Computed values

## clean monoclinic ZrO2(-111) slab, surface Zr atom (bonded to 6 O, and to Cl of the adsorbate; 1.3 Å below the adsorbate-free surface's top heavy atom; one of 3 alike) beside reacted SiH2Cl2 (split into ClH2Si (on O and Zr) and Cl (on Zr)), coverage 0.75 per nm²
PBEsol ΔSCF on r²SCAN+rVV10 geometries results
remark: its lab check passed, but had no case like this; other products may be lower; less sure for a transition metal in a compound
XPS chemical shift of Zr 3d5/2 from the substrate component: 0.06 eV